{"formula": "hydroxylated (101) surface of α-cristobalite SiO2, 4.9 OH nm⁻², all single silanols", "case": "reaction O-Si(OEt)3* → O-Si(OH)(OEt)2* + CH2=CH2 (alkene elimination; following O-H* + Si(OEt)4 → O-Si(OEt)3* + EtOH; the grafted Si is bonded to one O of the surface), 1.63 nm² cell", "xc": "HSE06-D3(BJ)//r²SCAN+rVV10", "remark": "not checked against measurements", "energy barrier [eV]": 2.28, "activation energy of the reverse reaction starting from the adsorbed products [eV]": 1.61}